Compound & Symmetry & System & Theory & Remark & Defect formation energy [eV] \\
\hline
V5Mo & P-3m1, trigonal & neutral vanadium-on-Mo antisite defect, 36-atom supercell, V-rich conditions & HSE06 & doubtful: it includes the strain energy of another functional's geometry & 0.02 \\
MgLa4Zn & P4/mmm, tetragonal & neutral vacancy on the Mg sublattice (V_Mg), relative to the pure elements, supercell of 24 atoms & r²SCAN+SOC & doubtful: it includes the strain energy of another functional's geometry & 1.11 \\